Relaxed structures from a DFT study of these cases:
- a Ge dangling bond (backed by two Ge and one Si) with B in place of the Ge near the interface of SiO2 on relaxed Si0.25Ge0.75(001)
- a Ge dangling bond (backed by two Ge and one Si) near the interface of SiO2 on relaxed Si0.25Ge0.75(001)

They can include metastable forms and reference structures, such as a clean host or a free molecule. Learned potentials proposed many of the starting structures, and made any amorphous part.

A periodic cell (BGe69H3O72Si66, charge +1, net moment 1 μB), relaxed in r2SCAN:
211
Lattice="11.2212 0 0 0 11.2212 0 0.0683 0.5976 30.4881" pbc="T T T"
O 10.469 5.769 0.018
O 11.19 0.29 0.351
Ge 6.673 1.171 0.514
O 5.387 9.292 0.45
O 3.575 11.109 0.457
Si 4.761 4.859 0.744
Si 1.013 1.466 0.843
Si 6.662 6.397 0.798
Si 10.153 10.327 0.83
Si 9.676 4.574 0.929
B 1.632 7.386 1.192
Si 5.877 8.401 1.742
Si 2.785 0.345 1.855
Ge 5.647 2.946 1.95
Ge 2.812 5.886 1.86
Ge 0.145 8.527 1.949
Ge 8.384 0.167 2.02
Ge 11.112 3.081 2.091
Ge 8.319 5.77 2.373
Ge 4.299 7.282 3.296
Ge 7.061 9.835 3.337
Ge 1.601 9.994 3.322
Ge 4.181 1.59 3.358
Ge 1.492 4.414 3.382
Ge 9.728 1.621 3.483
Ge 9.864 7.284 3.486
Ge 7.014 4.176 3.6
Ge 0.036 0.132 4.728
Ge 5.603 11.307 4.711
Si 2.835 2.982 4.787
Ge 5.564 5.734 4.796
Ge 0.033 5.773 4.81
Si 2.918 8.612 4.774
Si 8.458 8.615 4.858
Si 8.45 2.929 4.989
Ge 1.438 1.571 6.147
Ge 1.477 7.214 6.149
Ge 7.012 1.484 6.204
Si 4.179 4.351 6.19
Si 9.86 4.367 6.221
Ge 7.047 7.163 6.163
Si 4.238 9.969 6.174
Si 9.855 9.985 6.176
Ge 0.029 2.964 7.583
Ge 5.6 2.955 7.565
Ge 2.826 5.762 7.582
Ge 8.454 5.755 7.59
Ge 0.029 8.597 7.568
Ge 5.627 8.585 7.564
Ge 8.47 11.341 7.597
Ge 2.848 11.364 7.563
Ge 4.209 1.572 9.02
Ge 9.843 1.564 9.013
Ge 1.44 4.347 9.015
Ge 7.051 4.326 9.002
Ge 4.222 7.186 8.997
Ge 9.832 7.192 9.009
Ge 7.056 9.945 9.011
Ge 1.454 9.964 9.016
Si 2.847 2.986 10.409
Si 8.47 2.959 10.395
Ge 5.611 5.744 10.392
Ge 11.213 5.73 10.409
Si 2.853 8.574 10.406
Si 8.437 8.58 10.403
Ge 0.027 11.365 10.431
Ge 5.639 11.369 10.414
Ge 1.466 1.602 11.808
Ge 7.082 1.591 11.802
Si 9.819 4.317 11.786
Si 4.213 4.358 11.78
Ge 1.45 7.145 11.769
Ge 7.032 7.173 11.778
Si 4.237 9.954 11.765
Si 9.807 9.951 11.754
Ge 8.421 5.711 13.149
Ge 11.18 8.531 13.101
Ge 5.656 3.046 13.174
Ge 11.243 2.998 13.225
Ge 2.826 5.705 13.216
Ge 5.587 8.562 13.193
Ge 2.907 11.379 13.161
Ge 8.484 11.357 13.195
Ge 1.392 9.95 14.426
Ge 4.336 1.6 14.589
Ge 9.843 1.593 14.646
Ge 9.834 7.068 14.557
Ge 4.143 7.178 14.643
Ge 7.081 9.91 14.583
Ge 1.447 4.33 14.737
Ge 6.998 4.457 14.694
Si 8.502 8.507 15.924
Si 2.668 8.588 15.923
Si 8.431 3.02 15.994
Ge 0.083 11.336 15.964
Ge 5.752 11.356 16.001
Si 2.881 2.864 16.059
Ge 11.244 5.805 16.143
Ge 5.564 5.915 16.158
Ge 3.77 10.361 17.043
Si 2.04 0.851 17.138
Si 10.309 9.482 17.089
Si 7.214 1.542 17.33
Si 0.842 7.822 17.257
Si 4.265 4.292 17.398
Si 7.066 7.38 17.445
Ge 9.909 4.201 17.503
H 10.929 3.159 17.986
O 8.435 0.876 18.245
O 7.75 6.272 18.414
Si 5.558 2.663 18.547
O 3.31 5.07 18.537
O 6.504 8.543 18.481
H 3.976 10.004 18.512
O 9.861 9.876 18.63
O 1.865 0.804 18.801
O 1.034 7.713 18.911
O 4.372 1.615 18.999
Si 8.901 5.505 19.247
Si 9.015 11.057 19.337
Si 2.932 1.589 19.734
O 0.912 5.242 19.716
Si 2.395 4.624 19.799
O 9.958 6.618 19.801
O 2.272 3.041 19.885
O 6.245 3.183 19.923
Si 0.338 6.731 19.993
Si 6.673 9.167 19.968
O 7.71 10.4 20.045
O 10.025 0.577 20.388
O 8.179 4.832 20.547
O 5.229 9.686 20.523
Si 6.727 4.27 20.993
O 7.193 8.03 21.025
O 5.607 5.437 21.057
O 3.191 0.987 21.198
O 3.01 5.107 21.207
O 3.979 7.506 21.305
O 0.673 7.227 21.498
Si 4.248 5.972 21.729
Si 4.442 8.986 21.761
Si 10.573 11.438 21.872
O 10.034 9.939 22.139
O 3.152 9.823 22.239
O 0.95 11.419 22.189
O 6.841 3.501 22.401
Si 2.562 11.332 22.384
Si 6.971 7.996 22.629
O 9.87 1.235 22.906
O 5.564 8.768 22.946
Si 0.54 6.992 23.082
O 6.94 6.468 23.158
O 4.257 5.827 23.348
O 11.058 5.571 23.409
O 8.175 8.665 23.439
Si 9.679 9.192 23.512
O 3.081 0.656 23.824
O 1.972 7.043 23.813
O 10.807 8.084 23.78
Si 6.57 3.047 23.915
O 9.699 3.532 24.032
O 5.173 2.266 24.087
Si 9.307 1.991 24.2
O 7.699 1.963 24.337
Si 10.087 4.983 24.537
Si 3.236 6.327 24.5
Si 7.194 5.928 24.662
O 6.621 4.413 24.82
O 9.675 10.186 24.761
Si 4.069 1.391 24.875
O 8.8 5.888 24.895
O 2.784 5.045 25.376
O 3.956 7.398 25.468
O 9.95 1.392 25.569
O 3.167 2.443 25.709
O 6.554 6.992 25.712
Si 10.282 11.072 25.926
O 10.877 4.827 25.953
O 4.757 11.596 25.952
O 0.662 10.836 26.065
Si 3.199 3.884 26.405
Si 5.227 7.606 26.443
O 5.289 9.169 26.871
O 4.629 4.179 27.1
Si 4.539 10.577 27.209
O 2.936 10.347 27.337
O 9.604 10.598 27.327
Si 10.854 4.86 27.521
Si 1.471 10.964 27.468
O 2.101 3.851 27.59
O 5.062 6.71 27.789
O 1.423 1.306 27.862
O 0.511 6.097 28.136
O 10.954 3.433 28.247
Si 5.269 5.161 28.203
O 9.403 5.698 28.178
O 6.868 4.749 28.256
Si 1.246 2.78 28.439
O 10.104 8.246 28.536
Si 10.271 9.865 28.598
O 0.647 10.133 28.594
O 5.028 11.176 28.651
Si 10.541 6.805 28.977
Si 8.017 5.387 29.16
H 7.406 2.321 29.742
O 4.615 4.959 29.659
O 7.52 6.803 29.769
O 9.543 10.359 29.932
O 1.657 2.809 29.981
O 8.703 4.468 30.298
Si 5.096 11.337 30.291

A periodic cell (BGe69H3O72Si66, charge +1, net moment 1 μB), relaxed in r2SCAN:
211
Lattice="11.2212 0 0 0 11.2212 0 0.0683 0.5976 30.4881" pbc="T T T"
O 10.592 5.52 0.192
O 11.158 0.282 0.408
O 5.363 9.287 0.448
O 3.571 11.109 0.431
Ge 6.669 1.175 0.492
Si 4.728 4.859 0.672
Si 6.667 6.379 0.735
Si 0.977 1.475 0.816
B 1.29 7.082 0.757
Si 10.108 10.314 0.82
Si 9.613 4.451 0.92
Ge 2.765 5.942 1.739
Si 5.866 8.374 1.715
Si 2.768 0.353 1.813
Ge 5.625 2.956 1.903
Ge 0.169 8.501 1.872
Ge 8.35 0.163 2.016
Ge 11.042 3.01 2.127
Ge 8.288 5.729 2.337
Ge 4.235 7.265 3.23
Ge 4.166 1.599 3.313
Ge 1.442 4.435 3.295
Ge 7.035 9.822 3.31
Ge 1.573 9.966 3.259
Ge 9.854 7.255 3.407
Ge 9.694 1.568 3.511
Ge 6.975 4.175 3.575
Si 2.816 3.013 4.727
Si 2.901 8.611 4.741
Ge 0.029 11.31 4.713
Ge 5.579 11.307 4.685
Ge 5.517 5.746 4.753
Ge 0.014 5.774 4.778
Si 8.461 8.606 4.81
Si 8.412 2.924 4.979
Ge 1.421 1.581 6.086
Ge 1.46 7.213 6.113
Ge 7.033 7.155 6.105
Si 4.218 9.967 6.138
Ge 6.983 1.476 6.187
Si 4.157 4.356 6.154
Si 9.838 4.364 6.184
Si 9.846 9.962 6.155
Ge 2.833 0.156 7.532
Ge 5.622 8.584 7.533
Ge 0.017 2.963 7.552
Ge 5.572 2.958 7.551
Ge 2.809 5.764 7.565
Ge 8.433 5.757 7.562
Ge 0.017 8.584 7.562
Ge 8.457 11.33 7.581
Ge 4.19 1.571 9
Ge 9.831 1.566 8.983
Ge 1.424 4.344 8.988
Ge 7.036 4.328 8.974
Ge 4.214 7.188 8.966
Ge 9.813 7.184 8.988
Ge 7.041 9.94 8.989
Ge 1.443 9.971 8.986
Si 2.831 2.987 10.401
Si 8.459 2.964 10.382
Ge 5.602 5.749 10.384
Ge 11.201 5.729 10.398
Si 2.848 8.583 10.39
Si 8.423 8.577 10.396
Ge 5.627 11.37 10.403
Ge 11.239 11.371 10.417
Ge 1.441 7.148 11.745
Si 9.798 9.955 11.733
Ge 1.455 1.603 11.799
Ge 7.073 1.594 11.784
Si 9.81 4.323 11.776
Si 4.202 4.36 11.764
Ge 7.021 7.177 11.772
Si 4.231 9.956 11.755
Ge 11.174 8.538 13.089
Ge 5.649 3.05 13.165
Ge 11.234 3.005 13.223
Ge 2.817 5.712 13.205
Ge 8.418 5.722 13.154
Ge 5.581 8.571 13.2
Ge 2.902 11.381 13.161
Ge 8.478 11.361 13.185
Ge 1.386 9.95 14.42
Ge 4.338 1.602 14.585
Ge 9.838 1.593 14.636
Ge 9.831 7.09 14.559
Ge 4.131 7.182 14.636
Ge 7.084 9.921 14.585
Ge 1.442 4.34 14.732
Ge 6.993 4.457 14.686
Si 8.512 8.534 15.942
Si 2.658 8.591 15.923
Si 2.883 2.871 16.05
Si 8.428 3.018 15.987
Ge 0.082 11.341 15.957
Ge 5.761 11.369 16.012
Ge 11.237 5.819 16.142
Ge 5.562 5.921 16.145
Ge 3.772 10.365 17.033
Si 2.042 0.855 17.128
Si 10.311 9.519 17.136
Si 0.833 7.836 17.272
Si 7.226 1.557 17.356
Si 4.269 4.298 17.387
Si 7.058 7.397 17.431
Ge 9.903 4.205 17.49
H 10.925 3.158 17.957
O 8.437 0.917 18.295
O 7.742 6.277 18.38
O 3.305 5.087 18.499
O 6.494 8.563 18.454
H 3.972 10.004 18.5
Si 5.551 2.669 18.553
O 9.908 9.964 18.671
O 1.865 0.795 18.785
O 1.035 7.7 18.916
O 4.37 1.596 18.953
Si 8.883 5.507 19.226
Si 9.017 11.104 19.405
O 0.897 5.208 19.64
Si 2.94 1.58 19.717
O 2.292 3.038 19.831
Si 2.39 4.621 19.76
O 9.952 6.611 19.763
O 6.203 3.179 19.944
Si 0.333 6.691 19.976
Si 6.656 9.169 19.956
O 7.708 10.391 20.044
O 9.96 0.651 20.497
O 8.155 4.828 20.509
O 5.21 9.696 20.493
Si 6.71 4.278 20.999
O 5.591 5.447 21.043
O 7.151 8.007 20.988
O 3.214 0.997 21.179
O 2.993 5.111 21.164
O 3.948 7.514 21.244
O 0.679 7.115 21.486
Si 4.223 5.987 21.699
Si 4.411 8.987 21.726
Si 10.573 11.502 21.97
O 3.126 9.832 22.198
O 10.08 9.979 22.167
O 0.967 11.489 22.182
O 6.869 3.523 22.401
Si 2.573 11.354 22.376
Si 6.943 7.992 22.6
O 5.526 8.751 22.907
O 9.948 1.274 23.079
Si 0.511 6.88 23.073
O 6.956 6.478 23.154
O 4.232 5.853 23.31
O 11.056 5.454 23.424
O 8.134 8.731 23.354
Si 9.669 9.146 23.475
O 10.719 7.963 23.683
O 3.124 0.655 23.806
O 1.935 7.013 23.812
Si 6.594 3.08 23.925
O 5.221 2.249 24.061
Si 9.371 1.969 24.424
O 7.764 2.067 24.374
O 9.965 3.445 24.546
Si 3.222 6.322 24.489
Si 10.196 5.013 24.724
Si 7.21 5.938 24.666
O 6.573 4.45 24.808
O 9.711 10.051 24.773
Si 4.107 1.398 24.861
O 8.806 5.827 24.873
O 2.817 5.026 25.352
O 3.95 7.408 25.434
O 3.203 2.446 25.689
O 6.556 7.022 25.694
O 9.782 1.169 25.773
O 4.794 11.602 25.936
Si 10.245 10.865 26.014
O 11.047 5.293 26.071
O 0.643 10.784 26.121
Si 3.251 3.885 26.399
Si 5.215 7.615 26.422
O 5.243 9.178 26.861
O 4.705 4.193 27.035
Si 4.537 10.605 27.199
O 9.632 10.182 27.349
O 2.932 10.473 27.373
Si 1.447 11.056 27.503
O 2.248 3.858 27.645
Si 10.816 5.18 27.659
O 1.323 1.41 27.809
O 5.034 6.726 27.768
O 9.306 5.68 28.007
O 10.99 3.634 28.169
Si 5.285 5.176 28.17
O 6.858 4.802 28.284
Si 1.205 2.9 28.393
O 0.68 6.14 28.412
O 5.068 11.181 28.643
Si 10.357 9.736 28.719
O 0.682 10.252 28.69
O 10.443 8.164 29.024
Si 8.103 5.471 29.056
O 4.566 4.957 29.607
H 7.42 2.33 29.738
Si 0.267 7.09 29.671
O 7.531 6.847 29.753
O 9.504 10.42 29.909
O 1.567 2.837 29.966
O 8.662 4.485 30.242
Si 5.101 11.335 30.273

A periodic cell (BGe69H3O72Si66, net moment 2 μB), relaxed in r2SCAN:
211
Lattice="11.2212 0 0 0 11.2212 0 0.0683 0.5976 30.4881" pbc="T T T"
O 10.537 5.461 0.1
O 11.154 0.303 0.409
O 3.572 11.11 0.444
Ge 6.67 1.166 0.508
O 5.373 9.282 0.453
B 1.423 7.203 0.639
Si 4.72 4.871 0.684
Si 6.672 6.369 0.744
Si 0.98 1.483 0.83
Si 10.132 10.309 0.828
Si 9.601 4.434 0.897
Ge 2.743 5.991 1.681
Si 5.863 8.366 1.724
Si 2.769 0.345 1.829
Ge 0.241 8.485 1.804
Ge 5.623 2.959 1.91
Ge 8.36 0.152 2.027
Ge 11.046 3.024 2.142
Ge 8.308 5.734 2.341
Ge 4.225 7.244 3.217
Ge 4.167 1.6 3.322
Ge 1.483 4.451 3.264
Ge 7.041 9.809 3.316
Ge 1.56 9.956 3.253
Ge 9.886 7.286 3.36
Ge 9.7 1.569 3.512
Ge 6.987 4.178 3.572
Si 2.802 3.007 4.731
Ge 0.016 5.77 4.747
Si 2.904 8.605 4.732
Ge 0.031 11.303 4.719
Ge 5.581 11.299 4.689
Ge 5.516 5.744 4.751
Si 8.469 8.581 4.806
Si 8.415 2.924 4.983
Ge 1.424 1.57 6.094
Ge 7.034 7.147 6.107
Ge 1.458 7.204 6.099
Si 4.217 9.957 6.139
Ge 6.986 1.471 6.187
Si 4.158 4.346 6.151
Si 9.849 4.369 6.176
Si 9.842 9.951 6.154
Ge 0.017 2.959 7.549
Ge 5.621 8.575 7.533
Ge 2.833 11.364 7.535
Ge 5.572 2.951 7.55
Ge 8.437 5.75 7.56
Ge 2.809 5.759 7.558
Ge 0.02 8.575 7.557
Ge 8.456 11.322 7.58
Ge 4.19 1.563 9.002
Ge 9.832 1.562 8.983
Ge 1.425 4.34 8.987
Ge 7.037 4.322 8.975
Ge 4.21 7.183 8.968
Ge 9.813 7.179 8.989
Ge 7.039 9.933 8.991
Ge 1.444 9.958 8.991
Si 2.832 2.982 10.398
Si 8.459 2.958 10.382
Ge 5.601 5.742 10.38
Ge 11.202 5.723 10.396
Si 2.846 8.572 10.394
Si 8.423 8.572 10.394
Ge 5.627 11.363 10.403
Ge 11.238 11.364 10.414
Si 9.797 9.949 11.736
Ge 1.455 1.598 11.799
Ge 7.072 1.587 11.785
Si 9.81 4.318 11.777
Si 4.201 4.355 11.765
Ge 1.438 7.141 11.751
Ge 7.019 7.171 11.772
Si 4.229 9.949 11.758
Ge 11.173 8.533 13.089
Ge 5.648 3.044 13.163
Ge 11.234 2.999 13.221
Ge 2.816 5.705 13.205
Ge 8.417 5.717 13.152
Ge 5.581 8.565 13.199
Ge 2.901 11.375 13.16
Ge 8.476 11.355 13.184
Ge 1.383 9.944 14.422
Ge 4.336 1.598 14.586
Ge 9.836 1.588 14.636
Ge 9.828 7.087 14.561
Ge 4.129 7.176 14.637
Ge 7.082 9.916 14.588
Ge 1.441 4.334 14.733
Ge 6.991 4.452 14.685
Si 8.511 8.531 15.946
Si 2.656 8.585 15.925
Si 8.425 3.011 15.987
Ge 0.081 11.338 15.959
Ge 5.76 11.365 16.013
Si 2.88 2.866 16.051
Ge 11.237 5.816 16.142
Ge 5.562 5.917 16.144
Ge 3.77 10.36 17.034
Si 2.041 0.851 17.132
Si 10.311 9.517 17.14
Si 0.832 7.831 17.277
Si 7.225 1.553 17.36
Si 4.267 4.294 17.385
Si 7.055 7.393 17.432
Ge 9.898 4.202 17.486
H 10.918 3.157 17.964
O 8.432 0.918 18.31
O 7.736 6.275 18.388
O 3.305 5.084 18.502
O 6.492 8.558 18.46
H 3.966 10.001 18.503
Si 5.55 2.668 18.552
O 9.912 9.967 18.678
O 1.866 0.792 18.792
O 1.032 7.694 18.924
O 4.372 1.592 18.959
Si 8.879 5.5 19.224
Si 9.018 11.103 19.413
O 0.896 5.201 19.644
Si 2.942 1.576 19.72
O 2.296 3.035 19.838
Si 2.391 4.618 19.761
O 9.949 6.603 19.765
O 6.195 3.182 19.946
Si 0.329 6.683 19.98
Si 6.656 9.164 19.959
O 7.711 10.382 20.052
O 9.956 0.649 20.512
O 8.153 4.824 20.511
O 5.212 9.696 20.5
Si 6.705 4.279 21.001
O 5.59 5.451 21.047
O 7.147 8.001 20.992
O 3.216 0.996 21.185
O 2.992 5.112 21.165
O 3.945 7.515 21.247
O 0.669 7.099 21.494
Si 4.22 5.989 21.703
Si 4.411 8.987 21.732
Si 10.574 11.503 21.984
O 3.127 9.834 22.204
O 10.088 9.979 22.181
O 0.969 11.494 22.189
O 6.861 3.523 22.403
Si 2.575 11.357 22.385
Si 6.942 7.988 22.606
O 5.524 8.748 22.912
O 9.951 1.274 23.097
Si 0.503 6.867 23.083
O 6.959 6.477 23.162
O 4.229 5.854 23.313
O 11.053 5.443 23.443
O 8.132 8.735 23.352
Si 9.668 9.143 23.486
O 10.71 7.953 23.686
O 3.126 0.656 23.813
O 1.931 7.01 23.812
Si 6.59 3.083 23.928
O 5.218 2.25 24.063
Si 9.366 1.964 24.443
O 7.759 2.069 24.371
Si 3.217 6.321 24.495
O 9.963 3.439 24.573
Si 7.209 5.939 24.678
O 6.569 4.452 24.81
Si 10.197 5.008 24.753
O 9.707 10.043 24.784
Si 4.107 1.401 24.874
O 8.803 5.822 24.884
O 2.813 5.023 25.352
O 3.947 7.409 25.434
O 3.203 2.452 25.693
O 6.549 7.028 25.694
O 9.753 1.154 25.79
O 4.801 11.608 25.945
Si 10.234 10.854 26.034
O 11.048 5.297 26.09
O 0.632 10.801 26.123
Si 3.25 3.89 26.409
Si 5.207 7.618 26.429
O 5.234 9.183 26.859
O 4.705 4.203 27.033
Si 4.53 10.61 27.21
O 9.629 10.156 27.361
O 2.923 10.49 27.359
Si 1.438 11.072 27.508
O 2.254 3.865 27.657
Si 10.826 5.204 27.69
O 1.324 1.428 27.805
O 5.027 6.729 27.769
O 9.3 5.669 28.009
O 11 3.65 28.191
Si 5.287 5.179 28.177
O 6.86 4.809 28.263
Si 1.21 2.911 28.411
O 0.694 6.169 28.411
Si 10.361 9.724 28.74
O 0.673 10.277 28.689
O 5.059 11.179 28.653
Si 8.099 5.463 29.063
O 10.453 8.163 29.06
O 4.579 4.954 29.613
H 7.414 2.314 29.746
Si 0.303 7.094 29.721
O 7.522 6.84 29.753
O 9.507 10.435 29.915
O 1.585 2.837 29.978
O 8.608 4.457 30.254
Si 5.099 11.329 30.289

A periodic cell (BGe69H3O72Si66, charge +2), relaxed in HSE06:
211
Lattice="11.2212 0 0 0 11.2212 0 0.0683 0.5976 30.4881" pbc="T T T"
O 10.456 5.769 0.008
O 11.203 0.267 0.373
O 5.384 9.283 0.447
Ge 6.679 1.159 0.492
O 3.588 11.096 0.465
Si 4.808 4.839 0.738
Si 1.021 1.462 0.825
Si 6.676 6.404 0.8
Si 10.132 10.341 0.818
Si 9.668 4.572 0.908
B 1.502 7.226 1.482
Si 5.884 8.406 1.736
Si 2.794 0.355 1.843
Ge 2.885 5.845 1.902
Ge 8.376 0.178 2.025
Ge 5.664 2.925 1.95
Ge 0.114 8.568 2.016
Ge 11.105 3.076 2.068
Ge 8.322 5.756 2.37
Ge 4.325 7.313 3.327
Ge 7.061 9.838 3.34
Ge 4.18 1.595 3.361
Ge 1.443 4.407 3.406
Ge 1.629 10.025 3.352
Ge 9.733 1.625 3.485
Ge 9.845 7.244 3.533
Ge 7.012 4.172 3.604
Ge 0.04 0.15 4.739
Ge 5.605 0.094 4.715
Si 2.851 3.001 4.79
Ge 5.579 5.74 4.807
Si 2.927 8.626 4.797
Ge 0.034 5.774 4.86
Si 8.464 8.637 4.87
Si 8.452 2.93 4.992
Ge 7.015 1.488 6.211
Ge 1.444 1.591 6.152
Si 4.187 4.366 6.198
Si 9.852 4.359 6.243
Ge 1.489 7.226 6.172
Ge 7.062 7.169 6.173
Si 4.25 9.983 6.187
Si 9.867 9.997 6.186
Ge 2.857 0.161 7.569
Ge 0.035 2.969 7.598
Ge 5.605 2.963 7.57
Ge 2.836 5.769 7.597
Ge 8.459 5.761 7.605
Ge 0.033 8.608 7.581
Ge 5.64 8.595 7.571
Ge 8.476 11.348 7.604
Ge 4.216 1.584 9.03
Ge 9.849 1.568 9.023
Ge 7.053 4.332 9.011
Ge 1.447 4.354 9.026
Ge 4.234 7.195 9.005
Ge 9.837 7.201 9.021
Ge 1.46 9.979 9.022
Ge 7.066 9.953 9.02
Si 2.853 2.994 10.418
Si 8.475 2.967 10.398
Ge 11.22 5.738 10.416
Ge 5.618 5.752 10.401
Si 2.863 8.588 10.406
Si 8.442 8.586 10.412
Ge 0.034 11.374 10.441
Ge 5.646 11.377 10.419
Ge 1.472 1.611 11.817
Ge 7.09 1.599 11.806
Si 9.824 4.324 11.787
Si 4.218 4.366 11.784
Ge 1.459 7.155 11.77
Ge 7.037 7.181 11.787
Si 4.243 9.962 11.766
Si 9.813 9.957 11.757
Ge 11.186 8.539 13.1
Ge 11.246 3.01 13.227
Ge 5.663 3.054 13.173
Ge 2.833 5.714 13.216
Ge 8.427 5.715 13.15
Ge 5.588 8.571 13.197
Ge 2.916 11.384 13.163
Ge 8.491 11.364 13.194
Ge 1.4 9.955 14.425
Ge 4.344 1.606 14.587
Ge 9.845 1.602 14.644
Ge 9.84 7.075 14.556
Ge 4.145 7.188 14.649
Ge 7.088 9.918 14.581
Ge 1.451 4.342 14.736
Ge 7.004 4.461 14.695
Si 8.507 8.513 15.918
Si 2.667 8.597 15.926
Ge 0.09 11.346 15.949
Si 2.888 2.872 16.046
Si 8.437 3.024 15.995
Ge 5.759 11.366 15.996
Ge 11.244 5.812 16.14
Ge 5.572 5.917 16.154
Ge 3.774 10.374 17.035
Si 2.047 0.864 17.122
Si 10.313 9.495 17.076
Si 7.215 1.552 17.331
Si 0.836 7.831 17.254
Si 4.267 4.293 17.388
Si 7.077 7.377 17.438
Ge 9.924 4.197 17.499
H 10.947 3.151 17.969
O 8.424 0.89 18.253
O 7.775 6.265 18.383
Si 5.549 2.664 18.54
O 3.308 5.071 18.514
O 6.511 8.529 18.475
H 3.983 10.017 18.504
O 9.863 9.901 18.607
O 1.859 0.826 18.777
O 1.013 7.716 18.903
O 4.36 1.615 18.97
Si 8.905 5.495 19.239
Si 9.012 11.063 19.332
Si 2.927 1.599 19.717
O 0.918 5.247 19.695
Si 2.4 4.632 19.781
O 9.957 6.599 19.807
O 2.28 3.053 19.874
O 6.219 3.177 19.921
Si 0.334 6.727 19.988
Si 6.675 9.161 19.958
O 7.714 10.39 20.027
O 10.017 0.573 20.392
O 8.167 4.812 20.52
O 5.23 9.683 20.499
Si 6.721 4.257 20.985
O 7.188 8.034 21.024
O 5.61 5.427 21.069
O 3.187 0.994 21.177
O 3.016 5.124 21.18
O 3.998 7.512 21.309
O 0.67 7.217 21.492
Si 4.25 5.975 21.722
Si 4.449 8.998 21.747
Si 10.578 11.439 21.87
O 3.158 9.834 22.216
O 10.048 9.944 22.151
O 0.954 11.428 22.175
O 6.851 3.486 22.389
Si 2.564 11.339 22.363
Si 6.965 8.015 22.624
O 9.88 1.231 22.91
O 5.568 8.803 22.933
Si 0.529 6.985 23.074
O 6.915 6.492 23.165
O 4.234 5.822 23.339
O 11.045 5.567 23.396
O 8.173 8.673 23.428
Si 9.677 9.188 23.511
O 3.084 0.659 23.804
O 1.953 7.035 23.82
O 10.795 8.073 23.772
Si 6.575 3.039 23.901
O 9.717 3.518 24.044
O 5.186 2.248 24.08
Si 9.313 1.983 24.199
O 7.708 1.967 24.336
Si 10.078 4.98 24.522
Si 3.222 6.324 24.491
Si 7.18 5.924 24.651
O 6.607 4.41 24.799
O 9.666 10.159 24.777
Si 4.072 1.383 24.856
O 8.784 5.871 24.877
O 2.785 5.044 25.375
O 3.949 7.391 25.46
O 9.945 1.373 25.569
O 3.179 2.439 25.695
O 6.545 6.972 25.723
O 10.865 4.848 25.944
Si 10.273 11.057 25.926
O 4.739 11.583 25.945
O 0.65 10.811 26.072
Si 3.189 3.876 26.391
Si 5.217 7.597 26.431
O 5.28 9.158 26.867
O 4.6 4.17 27.124
Si 4.531 10.566 27.195
O 2.931 10.335 27.35
O 9.602 10.598 27.339
Si 10.855 4.847 27.503
Si 1.464 10.942 27.463
O 2.07 3.832 27.56
O 5.042 6.71 27.784
O 1.403 1.282 27.863
O 0.497 6.08 28.141
O 10.936 3.42 28.228
Si 5.25 5.167 28.198
O 9.391 5.687 28.177
O 6.845 4.75 28.268
Si 1.226 2.762 28.411
O 10.095 8.232 28.53
Si 10.273 9.846 28.587
O 0.649 10.106 28.598
O 5.025 11.159 28.644
Si 10.517 6.786 28.959
Si 8.005 5.385 29.15
H 7.418 2.32 29.728
O 4.608 4.98 29.668
O 7.513 6.798 29.775
O 9.56 10.325 29.94
O 1.635 2.797 29.956
O 8.687 4.468 30.293
Si 5.097 11.322 30.274
